Calculated properties

Crystal, Symmetry, System, Method, Result
Hf3ZrS4Se4, "P2/m, No. 10", -, r2SCAN+rVV10, calculated largest spacing between adjacent energy levels near the Fermi level 0.764 eV; calculated HOMO-LUMO energy gap ΔEHL 0.764 eV
Ta4W5, "I4/mmm, No. 139", "(101) face, 9.1 Å slab", HSE06 hybrid DFT, density of states N(E) averaged over approximately EF ± 0.2 eV 0.638 states/eV per atom
CoPt5, "Amm2, No. 38", -, r2SCAN meta-GGA, density of states N(E) averaged over approximately EF ± 0.4 eV 0.966 states/eV per atom; spin polarization around the Fermi energy -17.30 %; largest single-site spin moment (m_max) 2.333 μ_B
RbZnI3, "C2/m, No. 12", "(001) face, 11.7 Å slab", HSE06 hybrid DFT, E_vac − E_CBM 2.16 eV
K2PdS2, "Cmc21, No. 36", "(010) face, 11.5 Å slab", HSE06 hybrid DFT, calculated VBM–CBM gap 1.34 eV
Y4ZnC2Bi, "P-6m2, No. 187", "zirconium incorporated on the yttrium sublattice (site 2 of 2), sublattice concentration 1/16", SCAN+rVV10, density of states N(E) averaged over approximately EF ± 0.4 eV 0.577 states/eV per atom
ScHfZn2, "Fm-3m, No. 225", "(110) face, 6.9 Å slab", HSE06 hybrid DFT, E_vac − EF 4.18 eV
Ba2SrTeO6, "R-3, No. 148", "sodium incorporated on the barium sublattice, sublattice concentration 1/8", r2SCAN meta-GGA, net μ_spin per cell 1 μ_B; largest single-site spin moment (m_max) 0.057 μ_B
Sc2TaNbGe2, -, "(001) slab, thickness ≈ 15 Å, Zr substituted for the outermost Sc", DFT (PBEsol), ⟨dNN⟩ 2.767 Å; distance between the outermost atomic planes 12.22 Å; dNN between a substituted site and the rest of the film 2.774 Å
W2MoAl, P42/mmc, "Zn substituting for Al, 1 in 8", PET-OMAD-S (machine-learned potential), energy of substitution 1.01 eV
BaSr3O4, "Amm2, No. 38", -, evGW0@r2SCAN, calculated VBM–CBM gap 3.57 eV
PtInF6, "C2/m, No. 12", "germanium incorporated on the indium sublattice, sublattice concentration 1/4", vdW-DF, density of states N(E) averaged over approximately EF ± 0.4 eV 0.380 states/eV per atom